{"formula": "Sb2TiAlO6", "sg": "Pmm2", "xc": "DFT (PBE)", "electronic density of states near the Fermi level (within about 0.2 eV) [states/eV per atom]": 0.239, "spin polarization near EF [%]": 51.55, "largest local magnetic moment (spin contribution) [μB]": 0.474}
{"formula": "Li3Pb", "sg": "Fm-3m", "case": "on the lattice of Li3Au", "xc": "WC", "electronic density of states near the Fermi level (within about 0.2 eV) [states/eV per atom]": 0.266, "mean magnitude of the group velocity on the Fermi surface [10⁵ m/s]": 9.456}
{"formula": "vanadium(III) nitride", "sg": "P63/mmc", "case": "started as P63/mmc", "xc": "RPBE", "electronic density of states near the Fermi level (within about 0.2 eV) [states/eV per atom]": 0.390}
{"formula": "B2 TaRu", "sg": "Pm-3m", "xc": "DFT-LDA", "electronic density of states near the Fermi level (within about 0.2 eV) [states/eV per atom]": 1.560}
{"formula": "NbPtS2Se2", "sg": "P2/m", "xc": "DFT-LDA", "electronic density of states near the Fermi level (within about 0.2 eV) [states/eV per atom]": 0.647}
{"formula": "IrCo", "sg": "R-3m", "case": "-2.25% biaxial strain in the (0001) plane", "xc": "PW91", "remark": "not the ground state", "electronic density of states near the Fermi level (within about 0.2 eV) [states/eV per atom]": 1.448, "mean magnitude of the group velocity on the Fermi surface [10⁵ m/s]": 3.808, "spin polarization near EF [%]": -1.03, "largest local magnetic moment (spin contribution) [μB]": 1.263}
{"formula": "1T-tantalum disulphide", "case": "+1% uniaxial strain along [1-100], other dimensions held", "xc": "DFT (PBEsol)", "electronic density of states near the Fermi level (within about 0.2 eV) [states/eV per atom]": 0.484, "mean magnitude of the group velocity on the Fermi surface [10⁵ m/s]": 5.433}
{"formula": "AuBSi", "sg": "P63/mmc", "xc": "RPBE", "electronic density of states near the Fermi level (within about 0.2 eV) [states/eV per atom]": 0.153}
{"formula": "CaPd2", "sg": "Fd-3m", "case": "on the lattice of CaNi2", "xc": "DFT (PBEsol)", "electronic density of states near the Fermi level (within about 0.2 eV) [states/eV per atom]": 0.548}
{"formula": "PtNi3GeSi3", "sg": "Pm", "case": "+2% biaxial strain in the (001) plane", "xc": "DFT (PBE)", "electronic density of states near the Fermi level (within about 0.2 eV) [states/eV per atom]": 0.277}
{"formula": "InBNSb", "sg": "P3m1", "xc": "DFT (r2SCAN)", "electronic density of states near the Fermi level (within about 0.2 eV) [states/eV per atom]": 0.116}
{"formula": "MgSn3S4", "sg": "R-3m", "xc": "DFT (PBE)", "electronic density of states near the Fermi level (within about 0.2 eV) [states/eV per atom]": 0.023}
{"formula": "C54 titanium disilicide", "case": "+3.6% biaxial strain in the (001) plane", "xc": "SCAN", "electronic density of states near the Fermi level (within about 0.2 eV) [states/eV per atom]": 0.330}
{"formula": "yttrium monotelluride", "sg": "P-6m2", "case": "+2.25% biaxial strain in the (0001) plane, other dimensions held", "xc": "DFT (PBEsol)", "electronic density of states near the Fermi level (within about 0.2 eV) [states/eV per atom]": 1.393, "mean magnitude of the group velocity on the Fermi surface [10⁵ m/s]": 2.618}
{"formula": "tetragonal dimolybdenum boride", "xc": "DFT-LDA", "electronic density of states near the Fermi level (within about 0.2 eV) [states/eV per atom]": 0.686}
{"formula": "Fe3Ni3Si2", "sg": "Pmmm", "xc": "DFT-LDA", "electronic density of states near the Fermi level (within about 0.2 eV) [states/eV per atom]": 0.764, "spin polarization near EF [%]": -57.98, "largest local magnetic moment (spin contribution) [μB]": 2.012}